Si: silicon with 1 F, 1 Sb and 1 Si added, structure 2b91be | PBEsol | total energy change from the initial state: -0.81 eV